Simulation summary

an alpha-lithium metaaluminate(11-20) slab [R-3m] (film thickness 9.8 Å) was studied in DFT-PBEsol, where its mean nearest-neighbor separation equals 1.891 Å, its slab thickness between the outermost nuclei equals 8.433 Å and its closest atom–atom distance equals 1.768 Å.
a hafnium germanate(001) slab [I41/a] (film thickness 7.8 Å) was studied in SevenNet-0 (machine-learned potential), where its surface formation energy equals 0.9 J m⁻².
Within DFT-PBE, a two-dimensional structure of SnGe2Sb6Te12 is found to have an electron affinity of 4.2 eV.
Within DFT-r2SCAN, the neutral V_Bi defect in Bi2Pt3S2 [I213] (28-site supercell, all Δμ = 0 relative to the elemental phases) (remark: doubtful: it includes the strain energy of another functional's geometry) is found to have a defect formation enthalpy ΔH_f of 1.4 eV.